Calculated properties

alpha-Al2O3 (R-3c), Pt on Al's site, charge 0, spin 1/2, about C1 symmetry, nucleus: O with 3 Al at 1.81 to 1.96 Å and 1 Pt at 2.19 Å, 2.19 Å from the atom with the most spin by r²SCAN on HSE06 geometries → ¹⁷O quadrupole coupling constant 2.15 MHz, ∫(ρ↑ − ρ↓) dV over the atom's Voronoi cell 0.159 electrons
monoclinic hafnium dioxide, Ba substituting for Hf paired with Cu in an interstitial position (Ba_Hf–Cu_i), charge +1, spin 1, about C1 symmetry, nucleus: O with 1 Cu at 1.90 Å, 2 Hf at 2.02 to 2.14 Å and 1 Ba at 2.44 Å, 1.9 Å from the atom with the most spin by r²SCAN on HSE06 geometries → ¹⁷O quadrupole coupling constant -4.54 MHz, ∫(ρ↑ − ρ↓) dV over the atom's Voronoi cell 0.100 electrons